in-plane O_Se + V_Se pair in a suspended 2H-WSe2 monolayer / rev-vdW-DF2 (remark: not checked against measurements) / binding energy for neutral pair from neutral constituents (positive means attraction) 0.02 eV